First-principles data

- L12 PtNi3 in Pm-3m, at 2 GPa: DFT-PBE (remark: doubtful) average Fermi velocity 2.286 10⁵ m/s
- L12-ordered CuAu₃, ε_biax = +1% in the (001) plane: PBEsol+D3(BJ) average Fermi velocity 9.049 10⁵ m/s, total energy per atom referenced to zero strain 0.951 meV per atom, avg. in-plane stress (+ = tension) 1.147 GPa
- LuPd3 in Pm-3m: DFT-PBE average Fermi velocity 4.089 10⁵ m/s, direction-averaged Drude plasma frequency 4.743 eV, ρ0λ averaged over transport directions 12.74 10⁻¹⁶ Ω m²
- hexagonal AgNi in P6̄m2, hexagonal: DFT-PBE average Fermi velocity 2.866 10⁵ m/s, maximum site-projected spin moment 0.233 μ_B
- orthorhombic SnZnTa₂ in Pmmm, orthorhombic: SCAN (remark: doubtful) average Fermi velocity 4.723 10⁵ m/s
- GaBNSb in Pmm2, at 1.5 GPa: rev-vdW-DF2 (remark: doubtful) average Fermi velocity 7.496 10⁵ m/s
- EuO in Fm-3m, -1% uniaxial strain along [111]: LAK average Fermi velocity 1.380 10⁵ m/s, maximum site-projected spin moment 6.474 μ_B, total energy per atom referenced to zero strain 0.869 meV per atom, uniaxial tensile stress (negative in compression) -1.340 GPa; vs observed: unstrained EuO (rock salt, Fm-3m): ordered moment 6.9 μB (for Eu)
- AgPb3 in Pm-3m: DFT-PBEsol (remark: doubtful) average Fermi velocity 5.473 10⁵ m/s
- cubic Co₃Fe in Pm3̄m, cubic: DFT-PBEsol (remark: doubtful) average Fermi velocity 3.070 10⁵ m/s
- SnCdS2 in P4/mmm: DFT-PBE (remark: doubtful) average Fermi velocity 7.108 10⁵ m/s
- hexagonal PbPt: DFT-PBEsol (remark: doubtful) average Fermi velocity 8.182 10⁵ m/s
- orthorhombic NiPtCu₂ in Cmmm, orthorhombic: DFT-PBE average Fermi velocity 2.702 10⁵ m/s, maximum site-projected spin moment 0.250 μ_B, direction-averaged Drude plasma frequency 5.558 eV, ρ0λ averaged over transport directions 7.232 10⁻¹⁶ Ω m²
- CdI2-type platinum diselenide: PBE+D3(BJ) (remark: doubtful) average Fermi velocity 4.274 10⁵ m/s
- hcp Mg in P63/mmc, at 1.5 GPa: PW91 average Fermi velocity 9.931 10⁵ m/s
- rock salt europium sulfide in Fm3̄m, cubic, +0.8% strain applied along the [111] axis: TPSS average Fermi velocity 1.403 10⁵ m/s, maximum site-projected spin moment 6.404 μ_B
- orthorhombic CuNi in Cmmm, orthorhombic: DFT-PBE average Fermi velocity 3.543 10⁵ m/s